DFT results

B3LYP-D4/C-PCM gives the fifth transition state in the aqueous cleavage of the Si-N bond of Si(NH2)3-NH2 (a cluster model of silicon nitride) by water (helped by H2PO4⁻) (3 further explicit waters, etchant at 1 mol/L, associative path; at this point: 2 H transfers) a length of the Si–N bond to the leaving group of 1.875 Å and an imaginary frequency (absolute value) of 931 cm⁻¹.